CaRh2Ga2B (calcium rhodium gallium boride) [P4/mmm] by r2SCAN meta-GGA → real part of the dielectric function at 633 nm 0.70, optical dielectric constant (imaginary part, 633 nm) 11
Ba-Rh-Ir-Zn compound BaRhIrZn [R3m] by r2SCAN meta-GGA → real part of the dielectric function at 633 nm 3.1, optical dielectric constant (imaginary part, 633 nm) 16
Ba-La-Mg compound Ba2LaMg [P4mm] by r2SCAN meta-GGA → real part of the dielectric function at 633 nm -5.1, optical dielectric constant (imaginary part, 633 nm) 12
Nb-Cr-Ru compound Nb5CrRu4 [P4/mmm] by r2SCAN meta-GGA → real part of the dielectric function at 633 nm 7.4, optical dielectric constant (imaginary part, 633 nm) 38
Na-Au-Ga compound NaAu4Ga2 [P2_1/c] by r2SCAN meta-GGA → real part of the dielectric function at 633 nm -12, optical dielectric constant (imaginary part, 633 nm) 23
Ca-Mg compound Ca4Mg3 [R-3] by r2SCAN meta-GGA → real part of the dielectric function at 633 nm -8.1, optical dielectric constant (imaginary part, 633 nm) 5.5
Ba-Sr-Pt compound Ba2SrPt2 [C2/m] by r2SCAN meta-GGA → real part of the dielectric function at 633 nm 3.7, optical dielectric constant (imaginary part, 633 nm) 8.4
Pt-Ni-Al compound Pt2NiAl [Cmmm] by r2SCAN meta-GGA → real part of the dielectric function at 633 nm -3.1, optical dielectric constant (imaginary part, 633 nm) 23
La-In-Sn-Bi compound LaInSnBi [Pmmm] by r2SCAN+rVV10 → real part of the dielectric function at 633 nm -13, optical dielectric constant (imaginary part, 633 nm) 17
Cu-Al compound Cu5Al [Cmmm] by r2SCAN meta-GGA → real part of the dielectric function at 633 nm -13, optical dielectric constant (imaginary part, 633 nm) 3.6
MgHfPt4Si2 [Amm2] by r2SCAN meta-GGA → real part of the dielectric function at 633 nm 7.7, optical dielectric constant (imaginary part, 633 nm) 20
Ce-Ru-Sn compound CeRuSn [C2/m] by r2SCAN meta-GGA → real part of the dielectric function at 633 nm 8.1, optical dielectric constant (imaginary part, 633 nm) 20
Rh-In compound Rh5In6 [Immm] by r2SCAN meta-GGA → real part of the dielectric function at 633 nm -2.4, optical dielectric constant (imaginary part, 633 nm) 13
Ba2Ca6Rh [Fm-3m] by r2SCAN meta-GGA → real part of the dielectric function at 633 nm -3.4, optical dielectric constant (imaginary part, 633 nm) 9.8
Eu-Au-In compound EuAuIn [Pnma] by r2SCAN meta-GGA → real part of the dielectric function at 633 nm -4.4, optical dielectric constant (imaginary part, 633 nm) 16
Sc2NiSi2 (scandium nickel silicide) [P4/mbm] by r2SCAN meta-GGA → real part of the dielectric function at 633 nm 11, optical dielectric constant (imaginary part, 633 nm) 22
La3Ir2Cu2Si4 [Immm] by r2SCAN meta-GGA → real part of the dielectric function at 633 nm 5.8, optical dielectric constant (imaginary part, 633 nm) 15
Ta-W-Mn compound Ta5WMn4 [P4/mmm] by r2SCAN meta-GGA → real part of the dielectric function at 633 nm 12, optical dielectric constant (imaginary part, 633 nm) 34
LaAgSi2 (lanthanum silver silicide) [P2_1/m] by r2SCAN meta-GGA → real part of the dielectric function at 633 nm 4.4, optical dielectric constant (imaginary part, 633 nm) 23
Mg2NiP [Amm2] by r2SCAN meta-GGA → real part of the dielectric function at 633 nm -4.5, optical dielectric constant (imaginary part, 633 nm) 11
Y-Ga-Sn compound YGa2Sn2 [Cmcm] by r2SCAN meta-GGA → real part of the dielectric function at 633 nm -19, optical dielectric constant (imaginary part, 633 nm) 30
La-Rh-In-Al compound La3RhIn2Al3 [P-62m] by r2SCAN meta-GGA → real part of the dielectric function at 633 nm 2.5, optical dielectric constant (imaginary part, 633 nm) 21
LaPd5Si2 (lanthanum palladium silicide) [Immm] by r2SCAN meta-GGA → real part of the dielectric function at 633 nm -4.5, optical dielectric constant (imaginary part, 633 nm) 19
Fe3Si (triiron silicide) [Pm-3n] by r2SCAN meta-GGA → real part of the dielectric function at 633 nm 2.2, optical dielectric constant (imaginary part, 633 nm) 29